Calculated properties

Ga6PAs4Sb (space group P3m1, trigonal) | r2SCAN meta-GGA (remark: doubtful: the gap is so narrow that the bands may be crossed or inverted) | theoretical band gap: 0.03 eV
YScO3 (yttrium scandate) (space group Imma, orthorhombic), pressure: 10 GPa | HSE06 hybrid DFT | theoretical band gap: 5.45 eV [measured: YScO3 (amorphous): band gap = 6.0 eV (film)]
VWPt6 (space group P-6m2, hexagonal) | r2SCAN meta-GGA | resistivity at 300 K: 19.7 μΩ cm
CrIr3 (space group Pm-3m, cubic), +0.75% isotropic strain within the (110) plane | DFT (PBEsol) | net magnetic moment: 0.30 μB per atom
NiAs-type titanium arsenide, pressure: 8 GPa | HSE06 hybrid DFT | density of states within about 0.2 eV of the Fermi level: 0.575 states/eV per atom | mean Fermi velocity: 3.392 10⁵ m/s
Cd3Hg2Se5 (space group I-4m2, tetragonal), -2% axial strain in the [100] direction | DFT-LDA | volume: 27.6 Å³ per atom
IrNiCu4 (space group P4/mmm, tetragonal) | r²SCAN+rVV10 | volume: 11.7 Å³ per atom
YAlI4 (space group C2/m, monoclinic) | DFT-LDA | lowest optical phonon at the zone centre (negative if imaginary): 34.57 cm⁻¹
Cd6SeS3Te2 (space group C2, monoclinic), applied [100]–[010] shear of +3.6% | DFT (PBEsol) | lowest optical phonon at the zone centre (negative if imaginary): 35.56 cm⁻¹
zircon-type ScAsO4 (space group I41/amd) | HSE06+BSE | binding energy of the lowest direct exciton: 0.581 eV | refractive index at 589 nm with excitons: 2.039
MgAg2SnS4 (space group I-4) | PET-OMAD-S (machine-learned potential) (remark: without LO-TO splitting) | highest zone-center phonon frequency: 342 cm⁻¹
Sr2Ni2Ru2Si3Ge (space group C2, monoclinic), -1.5% isotropic strain within the (001) plane | PET-OMat-S (machine-learned potential) | volume: 17.5 Å³ per atom
SrCaIr4Ge4 (space group Cmmm, orthorhombic), (001) plane strained biaxially by +1.5%, remaining dimensions unchanged | optB88-vdW | density of states within about 0.2 eV of the Fermi level: 0.281 states/eV per atom | energy relative to the unstrained cell: 6.522 meV/atom | mean in-plane stress, positive in tension: 3.445 GPa
NaZr2BiTe2 (space group R-3m), at 1.5 GPa | PET-OMAD-S (machine-learned potential) (remark: doubtful: it relaxed to a cell whose proportions differ from the given one's by over 8%) | lowest optical phonon at the zone centre (negative if imaginary): 70.24 cm⁻¹
Bi3AsSe6 (space group R3m, rhombohedral) | rVV10 | volume: 28.4 Å³ per atom
HgZnSeTe (space group R3m, rhombohedral) | r2SCAN meta-GGA | formation energy: -0.42 eV per atom
NbV2Si6 (space group C222, orthorhombic) | DFT (PBEsol) (remark: without LO-TO splitting) | highest zone-center phonon frequency: 434 cm⁻¹
BeZn4STe4 (space group I-4) | r2SCAN meta-GGA | hole mass (harmonic mean over directions): 0.292 m_e
Cd2Sn2P3Sb (space group C2, monoclinic), +1.5% isotropic strain within the (010) plane | r2SCAN meta-GGA | lattice constant a: 13.53 Å | lattice constant b: 5.957 Å | lattice constant c: 6.214 Å | density: 5.023 g/cm³ | mean distance to the nearest neighbour: 2.590 Å | shortest distance from Cd to its first shell of neighbours: 2.585 Å
V3Mn6Al2Ga (space group Immm, orthorhombic) | SevenNet-0 (machine-learned potential) | formation energy: -0.30 eV per atom
TiMo2Pt (space group Ama2, orthorhombic) | DFT (PBEsol) (remark: doubtful) | resistivity at 300 K: 142.2 μΩ cm
MnGaSi (space group I4/mmm, tetragonal), -2% isotropic strain within the (001) plane | SG4 | density of states within about 0.2 eV of the Fermi level: 0.723 states/eV per atom | energy relative to the unstrained cell: 10.52 meV/atom | mean in-plane stress, positive in tension: -6.618 GPa
Hf3S2SeTe3 (space group R3), -2% biaxial strain in the (0001) plane | r²SCAN+D3(BJ) | volume: 26.3 Å³ per atom
Ti8Mo2NiPd (space group I4/mmm, tetragonal) | DFT (PBEsol) | lowest optical phonon at the zone centre (negative if imaginary): 39.99 cm⁻¹